First-principles data

Task: estimate the GGA-PBEsol result for neutral Sb$_{\mathrm{Te}}$ (4-fold site) in a sheet of Sb$_{2}$Te$_{5}$ (35-site supercell).
Answer: conduction band minimum below the vacuum level 4.99 eV

Task: estimate the r²SCAN result for ScIrO4 in P21/c.
Answer: formation energy per atom -2.05 eV per atom

Task: estimate the GGA-PBEsol result for Re$_{\mathrm{Fe}}$ in L12 PtFe$_{3}$ (1 in every 24 substituted) (remark: doubtful).
Answer: lattice parameter a 3.669 Å, average of the 12 shortest interatomic distances from the doping site 2.591 Å and volumetric strain based on volume per atom -0.326 %

Q: What does GGA-PBEsol give for trigonal Zn$_{2}$Pt$_{7}$ in P$\bar{3}$1m?
A: The formation energy per atom is -0.28 eV per atom.

Task: estimate the GGA-PBEsol result for trigonal FeRuSrO$_{6}$ in P312 (remark: doubtful).
Answer: lowest optical phonon frequency at Γ (imaginary shown as negative) 122.2 cm^-1

Task: estimate the AM05 result for a (110)-oriented surface of tetragonal BiNbZr$_{2}$ in P4/mmm (7.8 Å thin film).
Answer: work function φ 3.68 eV

Task: estimate the GFN1-xTB (tight binding) result for monoclinic GeSi$_{5}$C$_{6}$ in Cm.
Answer: DOS near E$_{F}$ (about ±0.4 eV) 0.100 states/eV per atom

Task: estimate the optPBE-vdW result for a (100)-oriented slab of Ag$_{3}$Au$_{4}$Pd (approximately 10 Å in thickness, {110}-oriented in the parent tetragonal frame, lithium in place of the outermost silver).
Answer: theoretical energy gap 0.00 eV

Q: What does HSEsol give for a (100)-oriented slab of PdBaGe$_{3}$ (approx. thickness 9 Å, Pt instead of the outermost Pd)?
A: The theoretical energy gap is 0.00 eV.

Q: What does HSE06 give for rhombohedral Mo$_{12}$Sr$_{2}$PS$_{15}$ in R3?
A: The DOS near E$_{F}$ (about ±0.4 eV) is 0.351 states/eV per atom.

Q: What does r2SCAN+D3(BJ) give for a neutral I-on-Na antisite in NaICl2 in R-3m (28-atom cell, from the pure elements) (remark: doubtful: it includes the strain energy of another functional's geometry)?
A: The E$_{form}$ is 4.76 eV.

Q: What does HISS+SOC give for a neutral S-on-Se antisite (next to 1 Pt and 2 Sn) in a sheet of SnPtS2Se2 (36-atom cell) (remark: doubtful: the step to a band edge, which was taken from another method's bands, may not hold here)?
A: The theoretical maximum gap around the Fermi energy is 1.962 eV and the theoretical energy gap between occupied and unoccupied states is 1.962 eV.

Q: What does GGA-PBEsol give for tetragonal AlAu$_{3}$Pd$_{4}$ in I4/mmm?
A: The K$_{0}$ is 186 GPa.

Task: estimate the r2SCAN+D3(BJ) result for neutral V$_{\mathrm{Hf}}$ (site 2 of 4) in monoclinic Hf$_{4}$SSe$_{3}$Te$_{4}$ in Pm (supercell size: 24 atoms, reference: pure elements) (remark: doubtful: it includes the strain energy of another functional's geometry).
Answer: E$_{form}$ 5.30 eV

Q: What does HSE06 give for monoclinic InCuTeS in Cc?
A: The energy relative to the composition-weighted average of CuInS$_{2}$ and CuInTe$_{2}$ in their I$\bar{4}$2d forms is 27.07 meV atom⁻¹.

Q: What does r²SCAN give for neutral V$_{\mathrm{Fe}}$ (next to 4 Co and 4 Fe) in tetragonal Co$_{2}$Fe$_{3}$ in I4/mmm (25-site supercell)?
A: The DOS near E$_{F}$ (about ±0.4 eV) is 0.382 states/eV per atom, the electron spin polarization in an energy window around E$_{F}$ is -31.26 %, the net spin magnetization integrated over the cell is 57.28 μ_B and the highest spin magnetic moment among all atomic sites is 3.033 μ_B.

Task: estimate the r2SCAN+SOC result for a (11$\bar{2}$0)-oriented surface of trigonal Bi$_{2}$Sr$_{3}$ in P$\bar{3}$m1 (5.6 Å thin film).
Answer: conduction band minimum below the vacuum level 2.68 eV

Task: estimate the MACE-MPA-0 (machine-learned potential) result for orthorhombic Sn$_{2}$SSe$_{2}$Te in Imm2 (remark: without LO-TO splitting).
Answer: highest Γ-point phonon frequency 248 cm^-1

Task: estimate the HSE06 result for P$_{\mathrm{Te}}$ in cubic Cu$_{3}$MoTe$_{4}$ in P$\bar{4}$3m (1 in every 16 substituted).
Answer: DOS near E$_{F}$ (about ±0.4 eV) 0.490 states/eV per atom

Task: estimate the HSE06 result for TaPd9Ga2 in I4/mmm.
Answer: theoretical energy gap 0.00 eV

Q: What does GGA-PBEsol give for neutral V$_{\mathrm{Ag}}$ in monoclinic SnAu$_{3}$Ag in C2/c (supercell size: 30 atoms, reference: pure elements)?
A: The E$_{form}$ is 0.42 eV.

Q: What does r²SCAN give for neutral V$_{\mathrm{Br}}$ in cubic Li$_{6}$PO$_{5}$Br in F$\bar{4}$3m (supercell size: 52 atoms, reference: pure elements)?
A: The E$_{form}$ is 4.69 eV.

Q: What does GGA-PBEsol give for a neutral Ar interstitial in NbSeO5 in P1 (28-atom cell)?
A: The maximum displacement of a host atom from its unrelaxed position is 0.901 Å.

Q: What does GGA-PBEsol give for neutral V$_{\mathrm{Ta}}$ (site 2 of 3) in monoclinic W$_{6}$Ta$_{5}$Hf in C2/m (supercell size: 24 atoms, reference: pure elements)?
A: The E$_{form}$ is 4.90 eV.

Q: What does r²SCAN give for neutral V$_{\mathrm{Ni}}$ (10-fold site) in monoclinic Ni$_{9}$Nb$_{2}$La in C2/m (36-site supercell)?
A: The mean outward relaxation of the nearest neighbours around the defect is -0.024 Å and the maximum displacement of a host atom from its unrelaxed position is 0.406 Å.

Q: What does r2SCAN+SOC give for the (110) surface of SrPbSe2 in P4/mmm (15.4 Å film)?
A: The theoretical energy gap is 0.48 eV.

Q: What does r²SCAN give for a neutral Te vacancy (next to 1 In, 2 La and 3 Sr) in Sr2LaInTe4 in P2/m (32-atom cell, from the pure elements)?
A: The E$_{form}$ is 4.35 eV.

Task: estimate the r²SCAN result for neutral V$_{\mathrm{Cl}}$ (site 1 of 2) in rhombohedral Sn$_{2}$NaKCl$_{6}$ in R3 (30-site supercell).
Answer: net spin magnetization integrated over the cell 1 μ_B and highest spin magnetic moment among all atomic sites 0.265 μ_B

Task: estimate the GGA-PBEsol result for Al5InPAs5 in R3.
Answer: formation energy per atom -0.40 eV per atom

Q: What does r2SCAN+D3(BJ)+SOC give for a (010)-oriented surface of monoclinic InGeTe$_{3}$ in P2$_{1}$/m (4.2 Å thin film) (remark: doubtful: it includes the strain energy of another functional's geometry)?
A: The surface energy γ is 0.29 J/m².

Task: estimate the vdW-DF3-opt1 result for Se$_{\mathrm{Te}}$ (site 1 of 3) in tetragonal Cd$_{5}$MgTe$_{6}$ in P$\bar{4}$m2 (1 in every 12 substituted).
Answer: theoretical maximum gap around the Fermi energy 0.762 eV and theoretical energy gap between occupied and unoccupied states 0.762 eV

Q: What does r²SCAN give for orthorhombic Al$_{5}$GaP$_{3}$Sb$_{3}$ in Pmm2?
A: The cell volume per atom is 24.5 Å³ per atom.